{"formula": "Mo(110) with half a monolayer of O adsorbed at three-fold hollows in a (2×1) pattern", "case": "surface Mo atom (bonded to O and 10 Mo, and to 2 Si of the adsorbate; 1.0 Å below the adsorbate-free surface's top heavy atom) beside intact adsorbed Si2H6, adsorbed at an areal density of 0.89/nm²", "xc": "RPBE ΔSCF on r2SCAN+rVV10 geometries", "remark": "its lab check passed, but had no case like this; partly dissociated, with a bond stretched by over 18%", "core-level Mo 3d5/2 binding energy (from the Fermi level, calibrated to one measured line) [eV]": 227.96, "core-level Mo 3d5/2 binding-energy shift (relative to the substrate's own line) [eV]": 0.06}
{"formula": "Mo(110)/amorphous SiO2/Mo(110) with an excess of 1.8 O atoms nm⁻²", "case": "Mo atom (bonded to 1 O at 1.95 Å and 10 Mo at 2.62 to 3.25 Å; in the electrode's outer plane) in a stack", "xc": "PBEsol ΔSCF on r2SCAN geometries", "remark": "atoms' shifts narrowly missed their lab check; one small model of the interface; the stack has a lower, rebuilt form", "core-level Mo 3d5/2 binding energy (from the Fermi level, calibrated to one measured line) [eV]": 228.32, "core-level Mo 3d binding-energy shift (relative to the mean line inside the electrode) [eV]": 0.19, "initial-state part of the Mo 3d shift (relative to the mean line inside the electrode) [eV]": 0.30, "final-state (screening) part of the Mo 3d shift (relative to the mean line inside the electrode) [eV]": -0.11}
{"formula": "Ir(111)-(2×2)-O (θ = 1/4, fcc sites)", "case": "Mo atom (bonded to 5 C and O, and to O of the surface) of intact adsorbed Mo(CO)6, adsorbed at an areal density of 0.98/nm²", "xc": "PBEsol ΔSCF on r2SCAN+rVV10 geometries", "remark": "its lab check passed, but had no case like this; partly dissociated, with a bond stretched by over 18%; its calibration, in a metal, may not carry over; at best metastable, as a reacted form is lower; a bond of the surface opens; less sure for a transition metal in a compound", "core-level Mo 3d5/2 binding energy (from the Fermi level, calibrated to one measured line) [eV]": 228.06}
{"formula": "h-BN on monolayer MoS2", "case": "mean line of the regular Mo atoms inside the monolayer MoS2 in a stack", "xc": "HSE06 ΔSCF on HSE06+D3(BJ) geometries", "remark": "one small model of the interface", "core-level Mo 3d5/2 binding energy (from the valence band maximum of monolayer MoS2, calibrated to one measured line) [eV]": 228.30}